[LDA] MgZrO3 (magnesium zirconium trioxide) (R-3), (0001) facet, 9.4 Å thick layer (remark: doubtful: it includes the strain energy of another functional's geometry): surface energy = 1.6 J/m^2